compound	space group	case	method	result
orthorhombic GeSc<sub>2</sub>SeTe<sub>3</sub>	No. 44	-	PBE	lowest optical phonon at the zone centre (negative if imaginary) -45.45 cm⁻¹
rhombohedral Al<sub>5</sub>P<sub>2</sub>As<sub>3</sub>	No. 160	-	PBE	lowest optical phonon at the zone centre (negative if imaginary) 54.98 cm⁻¹
CdZnSSe	P3m1	-	PBE+D3(BJ)	lowest optical phonon at the zone centre (negative if imaginary) 41.39 cm⁻¹
cubic Zn<sub>4</sub>SeS<sub>3</sub>	No. 215	-	PBEsol	lowest optical phonon at the zone centre (negative if imaginary) 83.59 cm⁻¹; mean electronic relative permittivity 6.379; long-wavelength refractive index (mean over directions) 2.526; birefringence (extraordinary less ordinary index) 0.000
cubic BaZrO3	Pm-3m	at 3 GPa	PET-OMat-S (machine-learned potential)	lowest optical phonon at the zone centre (negative if imaginary) 110.1 cm⁻¹
trigonal Mo<sub>7</sub>WN<sub>8</sub>	No. 156	-	PET-OMAD-S (machine-learned potential)	lowest optical phonon at the zone centre (negative if imaginary) -100.0 cm⁻¹
tetragonal GeYSbSe<sub>4</sub>	No. 119	-	PET-OMat-S (machine-learned potential)	lowest optical phonon at the zone centre (negative if imaginary) -107.5 cm⁻¹
δ′-NbN	P63/mmc	+1% uniaxial strain along [0001]	optB88-vdW	lowest optical phonon at the zone centre (negative if imaginary) 170.7 cm⁻¹
tetragonal Ca<sub>3</sub>O<sub>2</sub>Se	No. 139	-	MACE-MPA-0 (machine-learned potential)	lowest optical phonon at the zone centre (negative if imaginary) -104.3 cm⁻¹
TiMoRu2	P4/mmm	-	MACE-MPA-0 (machine-learned potential)	lowest optical phonon at the zone centre (negative if imaginary) 106.6 cm⁻¹
VSSe	-	atomically thin sheet, -1% in-plane biaxial strain	PBE	lowest optical phonon at the zone centre (negative if imaginary) 154.4 cm⁻¹
rhombohedral magnesium metasilicate	No. 161	uniaxial strain ε = -2.4% along [1-100]	MACE-MPA-0 (machine-learned potential)	lowest optical phonon at the zone centre (negative if imaginary) 265.4 cm⁻¹
monoclinic Ni<sub>2</sub>PtCoSi<sub>4</sub>	No. 6	-	SevenNet-0 (machine-learned potential)	lowest optical phonon at the zone centre (negative if imaginary) 89.99 cm⁻¹
orthorhombic Hf<sub>2</sub>GeSiO<sub>8</sub>	No. 35	-	MACE-MPA-0 (machine-learned potential)	lowest optical phonon at the zone centre (negative if imaginary) 102.0 cm⁻¹
orthorhombic GeSiO<sub>4</sub>	No. 65	+2% strain along the [001] axis, no transverse cell relaxation	PET-OMat-S (machine-learned potential)	lowest optical phonon at the zone centre (negative if imaginary) 164.7 cm⁻¹
tetragonal CsP<sub>4</sub>F<sub>13</sub>	No. 82	-	PBEsol	lowest optical phonon at the zone centre (negative if imaginary) 31.36 cm⁻¹; mean electronic relative permittivity 2.124; long-wavelength refractive index (mean over directions) 1.458; birefringence (extraordinary less ordinary index) 0.034
rutile SnO2	P42/mnm	+3.6% shear strain between [001] and [100]	PBEsol	lowest optical phonon at the zone centre (negative if imaginary) 102.0 cm⁻¹
orthorhombic SnAl<sub>2</sub>PbO<sub>6</sub>	No. 44	-	MACE-MPA-0+D3(BJ) (machine-learned potential)	lowest optical phonon at the zone centre (negative if imaginary) -86.35 cm⁻¹
cubic magnesium arsenide	No. 224	-	LDA	lowest optical phonon at the zone centre (negative if imaginary) -60.87 cm⁻¹
tetragonal BAl<sub>3</sub>As<sub>4</sub>	No. 115	-	PET-OMAD-S (machine-learned potential)	lowest optical phonon at the zone centre (negative if imaginary) 71.81 cm⁻¹
wurtzite AlN	P63mc	+2.4% biaxial strain in the (11-20) plane	MEAM (force field)	lowest optical phonon at the zone centre (negative if imaginary) 177.7 cm⁻¹
trigonal Ta<sub>2</sub>Nb	No. 164	-	PET-OMat-S (machine-learned potential)	lowest optical phonon at the zone centre (negative if imaginary) 84.70 cm⁻¹
alpha-bismuth selenide	-	(0001) in-plane biaxial strain of +1%	PET-OMat-S+D3(BJ) (machine-learned potential)	lowest optical phonon at the zone centre (negative if imaginary) 41.61 cm⁻¹
InAlN2	P3m1	+1.5% uniaxial strain along [0001], other dimensions held	PBEsol	lowest optical phonon at the zone centre (negative if imaginary) 143.4 cm⁻¹
Ni4SnSi3	R3	-	MACE-MPA-0 (machine-learned potential)	lowest optical phonon at the zone centre (negative if imaginary) 95.32 cm⁻¹
tetragonal Bi<sub>2</sub>AlGa	No. 115	strained +1.5% in shear between [100] and [001]	SevenNet-0 (machine-learned potential)	lowest optical phonon at the zone centre (negative if imaginary) 47.14 cm⁻¹
Sc3GaN4	Pm	on the lattice of In3GaN4	PET-MAD-S 1.6 (machine-learned potential)	lowest optical phonon at the zone centre (negative if imaginary) 137.8 cm⁻¹
HgZnSe2	R3m	-	Stillinger-Weber (force field)	lowest optical phonon at the zone centre (negative if imaginary) 56.38 cm⁻¹
trigonal AlIn<sub>2</sub>Sb<sub>3</sub>	No. 156	-	r²SCAN	lowest optical phonon at the zone centre (negative if imaginary) 24.89 cm⁻¹
trigonal Al<sub>2</sub>NP	No. 156	-	PBE	lowest optical phonon at the zone centre (negative if imaginary) 146.6 cm⁻¹
trigonal AlScBN<sub>3</sub>	No. 164	-	PET-OMat-S (machine-learned potential)	lowest optical phonon at the zone centre (negative if imaginary) -391.9 cm⁻¹
rhombohedral ZnMg<sub>3</sub>Si<sub>2</sub>O<sub>8</sub>	No. 166	-	rigid-ion Morse (force field)	lowest optical phonon at the zone centre (negative if imaginary) 169.5 cm⁻¹